rev-vdW-DF2 predicts that boron nitride (BN) in Fmm2, orthorhombic (-1.2% equibiaxial strain in (010)) has a first-shell N bond distance (max.) of 1.432 angstrom and a lattice strain perpendicular to the (010) planes of -0.113 %.
r2SCANh predicts that aluminum orthotantalate (AlTaO4) in P-4m2, tetragonal (at 12 GPa) has a calculated VBM–CBM gap of 4.4 eV.